Simulation summary

Task: estimate the DFT (LDA) result for the (100) face of Ni3Ge (I4/mmm, #139) (film 9.0 angstroms in thickness).
Answer: density of states within about 0.2 eV of the Fermi level 0.951 states/eV per atom

Q: What does DFT (LDA) give for ScAuIn (P-6m2)?
A: The density of states within about 0.2 eV of the Fermi level is 0.782 states/eV per atom and the mean Fermi velocity is 4.234 10⁵ m/s.

Task: estimate the DFT-PBEsol result for the (11-20) surface of CoCu2 (P-6m2) (7.4 Å film).
Answer: density of states within about 0.2 eV of the Fermi level 0.836 states/eV per atom and largest spin moment on one atom 1.817 μB

Task: estimate the DFT-PBEsol result for the (100) surface of WCo2Ni (I4/mmm) (7.2 Å film).
Answer: density of states within about 0.2 eV of the Fermi level 1.498 states/eV per atom

Q: What does DFT (LDA) give for Pt4Cu5Ge (P-1)?
A: The density of states within about 0.2 eV of the Fermi level is 0.316 states/eV per atom.

Q: What does DFT (r2SCAN) give for the (001) face of FeCo2 (C2/m, #12) (film 4.0 angstroms in thickness)?
A: The density of states within about 0.2 eV of the Fermi level is 0.781 states/eV per atom, the spin polarisation near the Fermi level is -61.12 % and the largest spin moment on one atom is 3.018 μB.

Task: estimate the TASK result for the (100) face of WCrB (Immm, #71) (film 6.1 angstroms in thickness).
Answer: density of states within about 0.2 eV of the Fermi level 0.721 states/eV per atom

Q: What does WC give for a (100)-cut slab of TiIrAu (film thickness ~13 Å, plane indexed on the ordered lattice)?
A: The density of states within about 0.2 eV of the Fermi level is 0.823 states/eV per atom.

Q: What does PBEsol+SOC give for the (100) face of Hf2IrCo2 (P4/mbm, #127) (film 9.9 angstroms in thickness) (remark: doubtful: the run may have ended in a false, metastable or unconverged electronic or spin state)?
A: The density of states within about 0.2 eV of the Fermi level is 1.246 states/eV per atom and the largest spin moment on one atom is 0.001 μB.

Task: estimate the DFT (r2SCAN) result for the (110) face of La2Ni (C2/m, #12) (film 3.5 angstroms in thickness).
Answer: density of states within about 0.2 eV of the Fermi level 1.012 states/eV per atom

Q: What does hybrid DFT (HSE06) give for the (100) surface of V5Ga3 (I-4m2) (5.5 Å film)?
A: The density of states within about 0.2 eV of the Fermi level is 0.640 states/eV per atom.

Task: estimate the DFT (r2SCAN) result for the (101) face of Ba2Cu3BiO6 (P4/mmm, #123) (film 7.3 angstroms in thickness).
Answer: density of states within about 0.2 eV of the Fermi level 0.468 states/eV per atom

Task: estimate the hybrid DFT (HSE06) result for the (101) face of Pt4AgCu5 (P4/mmm, #123) (film 5.4 angstroms in thickness).
Answer: density of states within about 0.2 eV of the Fermi level 0.430 states/eV per atom

Task: estimate the hybrid DFT (HSE06) result for the (11-20) face of Hf4AlC2Te (P-6m2, #187) (film 6.7 angstroms in thickness).
Answer: density of states within about 0.2 eV of the Fermi level 0.419 states/eV per atom

Q: What does HSE12 give for the (110) surface of Nb4Mo (I4/m) (5.1 Å film)?
A: The density of states within about 0.2 eV of the Fermi level is 0.908 states/eV per atom.

Task: estimate the DFT (r2SCAN) result for V2CSn MAX phase.
Answer: density of states within about 0.2 eV of the Fermi level 0.673 states/eV per atom

Q: What does HSE12s give for ScHf2Rh4Zn (R-3m, #166)?
A: The density of states within about 0.2 eV of the Fermi level is 0.461 states/eV per atom.

Task: estimate the BEEF-vdW result for Fe7Ir (I4/mmm).
Answer: density of states within about 0.2 eV of the Fermi level 0.781 states/eV per atom, spin polarisation near the Fermi level 20.72 % and largest spin moment on one atom 2.599 μB

Task: estimate the DFT (LDA) result for the (010) surface of Ba2AuCu (Amm2) (11.3 Å film) (remark: doubtful).
Answer: density of states within about 0.2 eV of the Fermi level 0.849 states/eV per atom

Task: estimate the r2SCAN+rVV10 result for the (100) face of Co2Pt3Ni4 (C2/m, #12) (film 10.4 angstroms in thickness).
Answer: density of states within about 0.2 eV of the Fermi level 0.828 states/eV per atom, spin polarisation near the Fermi level -67.20 % and largest spin moment on one atom 2.231 μB

Task: estimate the hybrid DFT (HSE06) result for Ti2Ir3Sn2 (R3m, #160).
Answer: density of states within about 0.2 eV of the Fermi level 0.859 states/eV per atom

Task: estimate the hybrid DFT (HSE06) result for the (100) face of ScHf2Si2 (P4/mbm, #127) (film 10.5 angstroms in thickness).
Answer: density of states within about 0.2 eV of the Fermi level 0.637 states/eV per atom

Task: estimate the HSE12s result for the (10-10) surface of Ni3Cu2Ga (P-3m1) (10.3 Å film).
Answer: density of states within about 0.2 eV of the Fermi level 0.239 states/eV per atom

Task: estimate the DFT (r2SCAN) result for the (001) face of NpN (Fm-3m, #225) (film 9.6 angstroms in thickness).
Answer: density of states within about 0.2 eV of the Fermi level 1.286 states/eV per atom, spin polarisation near the Fermi level 70.80 % and largest spin moment on one atom 3.531 μB